formula	symmetry	method	average nearest-neighbor distance at the 9-coordinate Cs site [Å]
monoclinic CoCsH6Pb	Cm	PBEsol	2.938